LDA run on ZrInSi2 (space group P4/mmm) finished: formation energy = -0.15 eV/atom
PBEsol run on orthorhombic Sc2NiAs (space group Amm2, #38), -2% (001) biaxial strain finished: density of states within about 0.2 eV of the Fermi level = 0.674 states/eV per atom, mean Fermi velocity = 2.642 10⁵ m/s, energy relative to the unstrained cell = 9.690 meV/atom, mean in-plane stress, positive in tension = -4.649 GPa
PBEsol run on cubic perovskite CsHgF3 (space group Pm-3m, #221), -1.2% (111) biaxial strain finished: electron effective mass = 0.32 m_e
PBEsol run on hexagonal Mo3Rh2Co (space group P-6m2, #187), at 4 gigapascals finished: volume = 13.6 Å³/atom
HSE06 run on cubic CaSiF6 (space group Fm-3m, #225) (remark: without LO-TO splitting) finished: highest zone-center phonon = 729 cm-1
r2SCAN run on h-ZrRuP (space group P-62m, #189) (remark: doubtful) finished: resistivity at 300 K = 255.0 μΩ cm
optB88-vdW run on monoclinic TaNb3 (space group P2/m, #10) finished: calculated band gap = 0.00 eV
HSE06 run on tetragonal VNb2Mn3 (space group P4/mmm, #123) (remark: without LO-TO splitting) finished: highest zone-center phonon = 361 cm-1